At the optB88-vdW level, a substitutional ruthenium impurity at the iron site in TaVFe₄ in F-43m (1/16 substitution) (remark: doubtful: it includes the strain energy of another functional's geometry) shows a substitution energy of 0.31 eV.

According to DD-RSH-CAM, orthorhombic Ba2SiO4 in Pnma has a calculated largest eigenvalue gap in the neighborhood of the Fermi level of 8.290 eV and a calculated occupied-unoccupied gap of 8.290 eV.